Computed values

ωB97X-D3(BJ) gives the gas-phase protolysis Rh(MeCp)(chd) + CH3SH → Rh(CH3S)(chd) + MeCpH (MeCpH: 1-methylcyclopentadiene, chd: 1,3-cyclohexadiene) a length of the newly formed Rh–S bond in the first product of 2.24 angstrom, a MBO of the newly formed Rh–S bond in product 1 of 0.87, a Hirshfeld charge of Rh in the first product of 0.25 e, a H-C bond length in the second product (bond formed by the reaction) of 1.11 angstrom and a Mayer bond order of the second product's new hydrogen–carbon bond of 0.92.